Computed values

With HSEsol, we obtain for substitutional S on the N site (S<sub>N</sub>) in filled β-Mn-type Mo<sub>3</sub>Ni<sub>2</sub>N (1 in every 4 substituted) a DOS within ~0.4 eV of E<sub>F</sub> of 0.420 states/eV per atom.
With DFT (PBEsol), we obtain for Sb substituting for P (next to 4 Cu and 3 Zr) in Zr2Cu2P3 [P-1] (1 in 12) a DOS within ~0.4 eV of E<sub>F</sub> of 0.376 states/eV per atom.
With HSE06 hybrid DFT, we obtain for La<sub>2</sub>Cu<sub>3</sub>MnGe<sub>4</sub> [C222, no. 21] a DOS within ~0.4 eV of E<sub>F</sub> of 0.224 states/eV per atom, a spin polarisation near the Fermi level of 18.61 % and a largest single-site spin moment (m<sub>max</sub>) of 4.210 Bohr magnetons.
With MS-PBEl, we obtain for a neutral Cu-on-Ge antisite defect (Cu<sub>Ge</sub>) in CaCu<sub>2</sub>GaGe [Imm2, no. 44] (supercell size: 25 atoms) a DOS within ~0.4 eV of E<sub>F</sub> of 0.405 states/eV per atom.
Calculations on substitutional Ag on the Ru site (Ag<sub>Ru</sub>) in Ru<sub>2</sub>Al<sub>3</sub> [I4/mmm, no. 139] (1 in every 10 substituted) with DFT (PBEsol) yield a DOS within ~0.4 eV of E<sub>F</sub> of 0.262 states/eV per atom.
Calculations on ZrNb<sub>2</sub>WN<sub>4</sub> [P3m1, no. 156] with vdW-DF3-opt1 yield a DOS within ~0.4 eV of E<sub>F</sub> of 0.320 states/eV per atom.
With r2SCAN meta-GGA, we obtain for Cd substituting for Pd in La2CoPdC [P4/mmm] (1 in 6) a DOS within ~0.4 eV of E<sub>F</sub> of 0.520 states/eV per atom.
With DFT (PBEsol), we obtain for Ag<sub>2</sub>Fe<sub>2</sub>Rh<sub>8</sub>AlGa<sub>3</sub> [I4/mmm, no. 139] a DOS within ~0.4 eV of E<sub>F</sub> of 0.611 states/eV per atom, a spin polarisation near the Fermi level of -5.27 %, a Voigt–Reuss–Hill shear modulus of 72.07 GPa, a Hill-averaged Young's modulus of 194.0 GPa, a highest Γ-point phonon frequency of the simulation cell of 327.9 1/cm and a largest single-site spin moment (m<sub>max</sub>) of 3.196 Bohr magnetons.
With optB86b-vdW, we obtain for a neutral Zn-on-Ge antisite defect (Zn<sub>Ge</sub>) in Ca<sub>3</sub>ZnAl<sub>3</sub>Ge<sub>2</sub> [P-62m, no. 189] (supercell size: 27 atoms) a DOS within ~0.4 eV of E<sub>F</sub> of 0.340 states/eV per atom.
Calculations on Au substituting for Rh (4-fold site) in La2Rh3PtP4 [C222] (1 in 9) with HSE06 hybrid DFT yield a DOS within ~0.4 eV of E<sub>F</sub> of 0.291 states/eV per atom.
Calculations on substitutional I on the Te site (I<sub>Te</sub>) in ordered ScTe<sub>0.5</sub>Se<sub>0.5</sub> [P6<sub>3</sub>/mmc, no. 194] (1 in every 8 substituted) with r2SCAN meta-GGA yield a DOS within ~0.4 eV of E<sub>F</sub> of 0.496 states/eV per atom.
With HSEsol, we obtain for substitutional Hf on the Ti site (Hf<sub>Ti</sub>) (site 2 of 2) in Ti<sub>2</sub>WMoC<sub>3</sub> [P1, no. 1] (1 in every 8 substituted) a DOS within ~0.4 eV of E<sub>F</sub> of 0.288 states/eV per atom.
Calculations on a neutral interstitial C atom (C<sub>i</sub>) in CuAl<sub>7</sub> [P1, no. 1] (supercell size: 32 atoms) with HSE06 hybrid DFT yield a DOS within ~0.4 eV of E<sub>F</sub> of 0.311 states/eV per atom.
With DFT (PBEsol), we obtain for a neutral Sb-site vacancy (V<sub>Sb</sub>) (7-fold site) in Ba<sub>2</sub>CaIn<sub>2</sub>Sb<sub>4</sub> [C2/m, no. 12] (supercell size: 36 atoms) a DOS within ~0.4 eV of E<sub>F</sub> of 0.262 states/eV per atom.
With DFT (PBEsol), we obtain for a neutral Cu-site vacancy (V<sub>Cu</sub>) in ScHf<sub>2</sub>NiCu<sub>2</sub>Al<sub>3</sub> [Amm2, no. 38] (supercell size: 36 atoms) a DOS within ~0.4 eV of E<sub>F</sub> of 0.618 states/eV per atom.
With r2SCAN meta-GGA, we obtain for a neutral In-on-Ag antisite defect (In<sub>Ag</sub>) in Ca<sub>2</sub>AgIn [Fm-3m, no. 225] (supercell size: 32 atoms) a DOS within ~0.4 eV of E<sub>F</sub> of 0.561 states/eV per atom.